{"compound": "zinc-blende indium(III) phosphide", "space_group": "No. 216", "system": "Ta substituting for In, charge-neutral, N↑ − N↓ = 2", "method": "r²SCAN", "distance between Ta and its 4 nearest P neighbours [angstrom]": 2.45, "Ta–P bond-stretching stiffness for each of the 4 P atoms closest to Ta [eV/Å²]": 8.3}
{"compound": "zinc-blende BP", "space_group": "F-43m", "system": "Ta on B's site, neutral, 2 unpaired electrons", "method": "GGA-PBEsol", "remark": "from a small supercell, whose images affect the defect strongly", "distance between Ta and its 4 nearest P neighbours [angstrom]": 2.29, "Ta–P bond-stretching stiffness for each of the 4 P atoms closest to Ta [eV/Å²]": 18.4}